Calculated properties

RPBE run on W_Cu substitutional defect at the Σ5(310)[001] STGB in fcc Cu, one W atom per 0.20 nm² of boundary, pulled along its normal at 0 K with the lateral lattice held, 40-site bicrystal 3.6 Å across at its narrowest with boundaries 12 Å apart, strain counted from the clean bicrystal's length, tension positive (remark: not fully relaxed) finished: normal stress at 19.5% elongation = 10.8 GPa, normal stress at 21% elongation = 11.1 GPa